InGaZnO4 (amorphous, low density, 5.53 g/cm³), O atom (bonded to 3 In; 3.24 Å from the defect) at an O vacancy holding one H (charge -1; as H on metal; the missing O was bonded to 1 In and 2 Zn; nearest metals Zn at 1.2 Å, In at 1.9 Å, Zn at 2.1 Å, Ga at 3.1 Å and Zn at 3.7 Å) | LAK on r2SCAN geometries (remark: such values missed their lab check; a learned potential made the glass; metals trap two of the electrons, and in HSE06 such forms are almost never as stable as charge +1; includes a lasting rearrangement of the glass) | ¹⁷O QCC (C_Q): 2.37 MHz